Computed values

crystal & case & theory & remark & result \\
\hline
hydroxylated (0001) surface of hexagonal La2O3 with 10.0 OH groups per nm² & surface O atom (bonded to H and 2 La, and to Al of the adsorbate; 0.2 Å above the adsorbate-free surface's top heavy atom) beside the adsorbed product of the step O-H* + AlMe3 → O-AlMe2* + CH4, adsorbed at an areal density of 0.83/nm² & r²SCAN ΔSCF on r²SCAN+rVV10 geometries & its lab check passed, but had no case like this; one of several forms of this termination; the surface is metastable, as it has a lower form; the substrate's O line converged slowly; the product may have lower forms & initial-state part of the O 1s shift (relative to the substrate's own line) 1.72 eV \\
α-cristobalite SiO2(101) with 4.9 single silanols per nm² & O atom (in C6H18N3O3Zr; bonded to 2 O; accepting an H bond from O) of the adsorbed product of the step O-Zr(NMe2)3* + O3 → O-Zr(NMe2)2(NMeCH2-OOOH)* (earlier: Zr(NMe2)4 binds at O-H and loses NMe2 as HNMe2), coverage 0.61 per nm² & r²SCAN ΔSCF on r²SCAN+rVV10 geometries & not checked against measurements; the product may have lower forms & initial-state part of the O 1s shift (relative to O bonded to 2 O in gaseous O3) -4.28 eV \\
β-Si3N4 (0001) surface without adsorbates & O atom (in C12H9Co2O6; bonded to C; one of 3 alike) of reacted dicobalt hexacarbonyl tert-butylacetylene (split into C12H9Co2O6 (on N and Si) and H (on N)), adsorbed at an areal density of 0.67/nm² & r²SCAN ΔSCF on r²SCAN+rVV10 geometries & not checked against measurements; the surface is metastable, as it has a lower form; other products may be lower & initial-state part of the O 1s shift (relative to O bonded to C in gaseous CCTBA) 0.02 eV \\
amorphous InGaZnO4 with an amorphous Al2O3 overlayer & O atom (bonded to 1 H at 0.98 Å, 1 Zn at 1.96 Å and 1 Ga at 1.99 Å; bonded to the added H; 1.7 Å into the amorphous InGaZnO4 from the interface) at Cu on Ga's site with added H (charge 0; spin moment 1 μB; 1.5 Å into the amorphous InGaZnO4 from the interface) in a stack & PBEsol ΔSCF on HSE06 geometries & atoms' shifts narrowly missed their lab check; one small model of the interface; includes a wider rearrangement of the stack & initial-state part of the O 1s shift (relative to the mean line inside the amorphous InGaZnO4 without the defect) 0.50 eV; final-state (screening) part of the O 1s shift (relative to the mean line inside the amorphous InGaZnO4 without the defect) 0.90 eV \\
fluorinated m-HfO2(001) with 7.6 bridging F/nm² & O atom (bonded to C) of intact adsorbed CO2, adsorbed at an areal density of 0.95/nm² & r²SCAN ΔSCF on r²SCAN+rVV10 geometries & its lab check passed, but had no case like this; one of several forms of this termination; the surface is metastable, as it has a lower form & initial-state part of the O 1s shift (relative to the substrate's own line) 2.44 eV \\
hydroxylated monoclinic ZrO2(-111), with 4.5 bridging OH per nm² & O atom (in CH3O3S; bonded to S, and to Zr of the surface; one of 2 alike) of reacted MeSO3H (split into CH3O3S (on Zr) and H (on O)), coverage 0.75 per nm² & r²SCAN ΔSCF on r²SCAN+rVV10 geometries & not checked against measurements; other products may be lower & initial-state part of the O 1s shift (relative to O bonded to S in gaseous MeSO3H) 0.40 eV \\
amorphous InGa3Zn2O8 with an amorphous Al2O3 overlayer & O atom (bonded to 1 H at 1.00 Å, 1 Ga at 1.84 Å and 1 Zn at 2.02 Å; bonded to the added H; 0.7 Å into the amorphous InGa3Zn2O8 from the interface) at N on O's site with added H (charge +4; spin moment 2 μB; 0.4 Å into the amorphous InGa3Zn2O8 from the interface) in a stack & PBEsol ΔSCF on HSE06 geometries & atoms' shifts narrowly missed their lab check; one small model of the interface; includes a wider rearrangement of the stack; an unsure alignment & initial-state part of the O 1s shift (relative to the same atom without the defect) 1.11 eV; final-state (screening) part of the O 1s shift (relative to the same atom without the defect) 0.67 eV \\
bare MgO(100) & O atom (in C5HF6O2; bonded to C, and to Mg of the surface; accepting an H bond from O; one of 2 alike) of reacted hexafluoroacetylacetone (enol) (split into C5HF6O2 (on Mg) and H (on O)), coverage 0.71 per nm² & r²SCAN ΔSCF on r²SCAN+rVV10 geometries & not checked against measurements; other products may be lower & initial-state part of the O 1s shift (relative to O bonded to C in gaseous Hhfac) -1.31 eV \\
hydroxyl-terminated bixbyite In2O3(111) with 3.4 bridging OH groups per square nanometer & O atom (in C2H6InO3; bonded to C and O) of the adsorbed product of the step O-InMe2* + O3 → O-InMe(CH2-OOOH)* (earlier: InMe3 binds at O-H and loses Me as CH4), adsorbed at an areal density of 0.56/nm² & r²SCAN ΔSCF on r²SCAN+rVV10 geometries & not checked against measurements; the product may have lower forms & initial-state part of the O 1s shift (relative to O bonded to O in gaseous O3) -1.34 eV \\